Compound; Space group; Functional; Result
InAu5Al; P4/mmm; DFT (r2SCAN); E_form -0.2 eV per atom
ScInW2O8; P-3m1; CAM-B3LYP; theoretical minimum direct band gap 7.557 eV